Task: estimate the r²SCAN+rVV10 shifted to the HSE06 gap result for AsSe2 [#4].
Answer: n(0) 3.23, electronic dielectric constant 10.4, n(589 nm) 3.89, birefringence Δn at long wavelengths 0.174, Δn(589 nm) 0.283 and direct absorption edge (α = 1 μm⁻¹) 1.47 eV

Q: What does r²SCAN shifted to the HSE06 gap give for KNa2PuO5 [#71]?
A: The n(0) is 1.94, the electronic dielectric constant is 3.78, the n(589 nm) is 2.03, the birefringence Δn at long wavelengths is 0.039, the Δn(589 nm) is 0.010 and the Abbe value is 13.

Q: What does r²SCAN shifted to the HSE06 gap give for TlCu(SeO4)2 [#148]?
A: The n(0) is 2.21, the electronic dielectric constant is 4.86, the n(589 nm) is 2.36, the birefringence Δn at long wavelengths is 0.012, the Δn(589 nm) is 0.084 and the direct absorption edge (α = 1 μm⁻¹) is 1.52 eV.

Task: estimate the r²SCAN+rVV10 shifted to the HSE06 gap result for Rb3K2CuAs2 [#166].
Answer: n(0) 2.42, electronic dielectric constant 5.85, n(589 nm) 2.89, birefringence Δn at long wavelengths 0.303, Δn(589 nm) 0.552 and direct absorption edge (α = 1 μm⁻¹) 2.18 eV